Computed values

Task: estimate the r2SCAN result for Sr₂Cu₂In (Immm).
Answer: net magnetic moment μ 0.0 μB per atom

Task: estimate the r2SCAN+U result for LiCuV₂O₆ (R3).
Answer: crystallographic density Dx 4.53 g cm⁻³ and decomposition energy (negative if stable) 24 meV per atom

Task: estimate the r2SCAN result for Hf₆CN₅ (C2/m).
Answer: ΔHf -1.8 eV atom⁻¹

Q: What does Boltzmann equation in r2SCAN+rVV10, with Ga's mass set to 115 give for Mg₂Ga₂S₅ (P-3m1) (temperature: 300, mass of: Ga, mass: 115.0)?
A: The κl,avg (300 K, BTE, r2SCAN, mass of one element modified) is 9.09 W/(m·K), the largest eigenvalue of κ_lat (r2SCAN, phonon BTE, T = 300 K, one element's mass altered) is 12.96 W/(m·K), the smallest principal component of the lattice thermal conductivity tensor at 300 K from the Boltzmann transport equation with r²SCAN and a modified mass for one element is 1.35 W/(m·K), the κL,max/κL,min at 300 K (r²SCAN, BTE, mass of one element modified) is 9.57, the direction-averaged κL at 300 K without isotope scattering (r2SCAN phonon BTE, modified atomic mass for one element) is 9.44 W/(m·K) and the mean relative phonon linewidth at 300 K (BTE, r2SCAN, one element's mass changed) is 1.36 %.